Simulation summary

optB88-vdW//rev-vdW-DF2 run on CHC(C)CH(O)CC adsorbed on Ir(100) (remark: the same calculation in rev-vdW-DF2 missed its lab check) finished: ΔEf (vs. CH₄(g), H₂O(g), H₂(g)) = 8.34 eV
rev-vdW-DF2 run on SiO₂(101) (α-cristobalite, 4.9 single silanols/nm²), band of the antisymmetric Si-O stretch of O bonded to two Si (one mode per cell) at the reacting site before the step O-SiMe3* + SiH2(NEt2)2 → O-SiH2(NEt2)* + SiMe3(NEt2) (earlier: SiMe3(NMe2) binds at O-H and loses NMe2 as HNMe2), supercell cross-section 1.6 nm² finished: d_avg of the bonds involved in the stretching mode = 1.640 angstrom